First-principles data

## FeCo4Mn in P3m1
HSE06 results
cell volume per atom: 12.8 Å^3/atom

## Cu3CdZn2S6 in P3m1
PBEsol results
bulk modulus B: 81 GPa

## MgSc2Ag in Fm-3m
r2SCAN+SOC results
cell volume per atom: 21.3 Å^3/atom

## Cs2Mg2SnTe4 in C2/m
PBEsol results
softest optical mode frequency at q = 0 (negative if unstable): 39.59 cm-1
average high-frequency dielectric constant: 7.173
static refractive index n(0) averaged over directions: 2.678

## TlSe-type KInS2 in I4/mcm
HSE06 results
calculated band-gap energy: 3.29 eV

## Hf4C2AsSe in P-6m2
PET-MAD-S 1.6 (machine-learned potential) results
bulk modulus B: 159 GPa

## Tl7InS4 in P3m1
r2SCAN results
cell volume per atom: 30.8 Å^3/atom

## Ba4Ge3O10 in I4/mmm
HSE06 results
calculated lowest direct band-gap energy E_dir: 2.204 eV

## TaV2N3 in P4/mmm, on the lattice of TaNb2N3
r2SCAN results
remark: doubtful
softest optical mode frequency at q = 0 (negative if unstable): -109.2 cm-1

## Mn4Al3Si in P4/mmm, +0.75% biaxial strain in the (001) plane
MACE-MPA-0 (machine-learned potential) results
remark: doubtful: it relaxed to a cell whose proportions differ from the given one's by over 8%
cell volume per atom: 12.7 Å^3/atom

## SrScZn2Ga2 in P-3m1, on the lattice of SrYZn2Ga2
HISS results
near-Fermi-level density of states (DOS, window half-width ≈ 0.2 eV): 0.328 states/eV per atom

## ScInAl2O6 in P-3m1
LDA results
cell volume per atom: 10.3 Å^3/atom